Simulation summary

Crystal & Space group & Theory & Volume [Å³ per atom] \\
\hline
GaTlTeSe & Ima2 & SevenNet-l3i5 (machine-learned potential) & 30.3 \\